{"compound": "Pb2ZrTiO6 (lead zirconate titanate 50/50)", "space_group": "R3m", "system": "Pb-site La, site 3a: 0 0 0.5", "method": "DD-RSH-CAM", "remark": "further charges may be stable", "charge-state transition level (+/0) referenced to the VBM [eV]": 3.12, "charge-state transition level (+/0) under the CBM [eV]": 1.24}